DFT results

At the r²SCAN+rVV10 level, Sn₂Mg₇Sb₂ in Fd3̄m, no. 227 shows a density of 3.63 g/cm³, an energy above competing phases of 43 meV/atom and a cohesive energy of 2.62 eV/atom. According to DFT-HSE06, WMg₃N₄ in Pmn2₁, no. 31 has a calculated band gap of 4.8 eV. According to rev-vdW-DF2, Zr₂CaO₂N₂ in Pnma, no. 62 has a density of 5.23 g/cm³ and an energy above competing phases of 41 meV/atom. According to DFT-r2SCAN, BaTiO₄BF in P6₃, no. 173 has a density of 4.52 g/cm³, an energy above competing phases of 60 meV/atom and a cohesive energy of 6.40 eV/atom. At the DFT-r2SCAN level, a (101)-oriented surface of Ir₃AgO₈ in Immm, no. 71 shows a work function of 4.8 eV. According to DFT-r2SCAN, monoclinic TaLaO₄ (temperature: 300) has a lattice thermal conductivity along c at 300 K by the Boltzmann equation in r2SCAN of 4.11 W/(m K). At the r²SCAN with the gap of HSE06, with independent particles level, Ta₂HfMg₅N₈ in P1̄, no. 2 (gap: HSE06, wavelength: 193, period: 100, width: 30, height: 150) shows a film's refractive index n at 193 nm of 2.28 and a film's extinction coefficient k at 193 nm of 1.05. At the DFT-r2SCAN level, a (001)-oriented surface of Co₄PrCaP₄ in P4/mmm, no. 123 shows a work function of 1.7 eV. According to DFT-r2SCAN, Ga₃OCl₅ in P1̄, no. 2 has a volume of 27 Å³ per atom. At the r²SCAN+rVV10 level, PbIn2S4 in Pnma shows a calculated least direct gap of 2.08 eV. According to DFT-r2SCAN, CoBe8Ga in R-3m has a logarithmic mean energy of the phonons that couple in r2SCAN of 37.9 meV, a London penetration depth without defects in r2SCAN of 63 nm, a coherence length without defects in r2SCAN of 334 nm, a spread of the superconducting gap over the Fermi surface in r2SCAN of 51 % and a product of λ and the phonons' mean square energy in r2SCAN of 1024 meV². At the r²SCAN+rVV10 level, SnAl₂CdN₄ in Pmn2₁, no. 31 shows a net moment of 0.0 μB per atom. At the HSE06+D3 level, Ga₂PtCs₃Sb₃ in P6̄2m, no. 189 shows a net moment of 0.0 μB per atom. At the DFT-r2SCAN level, LiAl3SnSb2 in Imm2 (temperature: 300, carriers: holes, doping: 19) shows a polar phonon's effective energy of 35 meV and a longitudinal modulus, as AMSET was given it of 98 GPa. At the a photodiode's simulation (drift-diffusion, with HSE06's gap and AMSET on r²SCAN's bands) level, InY₂SbO₇ in Imma, no. 74 (wavelength: 248, thickness: 2000, diameter: 50, bias: 3, gap: HSE06, bands: semilocal) shows a photodiode bandwidth of 3.15 GHz, a quantum efficiency at 248 nm of 97 %, a bandwidth-efficiency product of 3.06 GHz and a saturation current density of 712.2 A/cm². In experiments on TiO2 (phase not stated), the refractive index is 2.72 (powder, at 589 nm, pigment). In experiments on TiO2 (rutile, P42/mnm), the size of the birefringence is 0.287 (mean value). At the HSE06, of the electrons alone, at long wavelengths level, columbite TiO₂ shows a birefringence of 0.201 and a refractive index of 2.431. According to r²SCAN+rVV10, Sr2AuTe in R-3m has a net moment of 0.0 μB per atom. Experimentally, ZrSiO4 (I41/amd) has a thermal conductivity of 4.05 W/(m K) (zircon, single crystal, along c, 311 K, natural mineral, high vacuum apparatus). At the DFT-r2SCAN level, ZrSiO₄ in I4₁/amd, no. 141 (temperature: 300, grain: 20) shows a lattice thermal conductivity along c at 300 K by the Boltzmann equation in r2SCAN of 24.16 W/(m K). According to r²SCAN+rVV10, HgSn2Se3 in C2/m has a net moment of 0.0 μB per atom. At the DFT-r2SCAN level, Hf₂ScN₃ in P3̄m1, no. 164 shows a bulk modulus of 256 GPa. At the Boltzmann equation in r²SCAN, with O's mass set to 4 level, andalusite (Al₂SiO₅) (temperature: 300, mass of: O, mass: 4.0) shows a share of the lattice thermal conductivity that is tunnelling between modes at 300 K by the Boltzmann equation in r2SCAN, with one element's mass changed of 2.69 %, a share of the heat-carrying phonons' scattering that is by four-phonon collisions at 300 K by the Boltzmann equation in r2SCAN, with one element's mass changed of 6.0 %, a free path beyond which half of the heat is carried at 300 K by the Boltzmann equation in r2SCAN, with one element's mass changed of 114.0 nm, a lattice thermal conductivity along a at 300 K by the Boltzmann equation in r2SCAN, with one element's mass changed of 14.24 W/(m K), a lattice thermal conductivity along b at 300 K by the Boltzmann equation in r2SCAN, with one element's mass changed of 21.57 W/(m K) and a lattice thermal conductivity along c at 300 K by the Boltzmann equation in r2SCAN, with one element's mass changed of 25.54 W/(m K). At the G0W0@r²SCAN level, TaZrC₂ in R3̄m, no. 166 shows a lifetime of electrons at 2 eV by G0W0 of 10.5 fs, an inelastic mean free path of electrons at 2 eV by G0W0 of 7.9 nm, an inelastic mean free path of electrons at 5 eV by G0W0 of 1.3 nm, a lifetime of holes at 2 eV by G0W0 of 16.9 fs and an inelastic mean free path of holes at 2 eV by G0W0 of 12.6 nm. At the HSE06, of the electrons alone, at long wavelengths level, HfSnO3 in R3m shows a birefringence of 0.068 and a refractive index of 2.217. At the DFT-r2SCAN level, the (102) surface of Os4Al4Ge3 in P-4c2 (remark: may be polar) shows a surface energy of 2.2 J/m². At the r²SCAN+rVV10 level, In2Sn3Bi2 in Pnnm shows a width of the hyperbolic range of photon energy of 0.00 eV, a chroma C* of 1, a lightness L* of 93, a redness a* of 0.00, a yellowness b* of 1 and a least plasma energy over polarisations of 4.08 eV. According to Ziman's formula (on r²SCAN's electron-phonon coupling, with PBEsol's spin-orbit correction), Sn₃Ir₂Rh in Pmc2₁, no. 26 (spin-orbit: if heavy) has a rise of the phonon-limited resistivity with temperature at 300 K in r2SCAN, with any correction for spin-orbit coupling of 0.351 % per K. At the DFT-r2SCAN level, Ga₂LaN₃ in Cmc2₁, no. 36 shows a calculated band gap of 2.1 eV. At the DFT-HSE06 level, Na₂SeO₃ in P2₁/c, no. 14 shows a calculated least direct gap of 5.75 eV and a calculated band gap with spin-orbit coupling of 5.68 eV. In experiments on MnSeO4 (Cmcm), the ordered moment is 4.76 μB (α, NiSO4 type, for Mn, 5 K, neutron diffraction). According to DFT-HSE06, MnSeO4 in Cmcm has a largest atomic moment of 4.22 μB, a magnetisation of 0.00 T and a lead of parallel spins over the best other order of -10 meV per magnetic atom. At the DFT-r2SCAN level, AlCaSr₂O₄F in Fmmm, no. 69 shows a volume of 13 Å³ per atom. According to r²SCAN+U, orthorhombic WO₂ has a shear modulus of 135 GPa and a Young's modulus of 341 GPa. At the r²SCAN+rVV10 level, a (100)-oriented surface of Ga₂Hf₉MgSb₄ in I4̄2m, no. 121 shows a work function of 4.2 eV.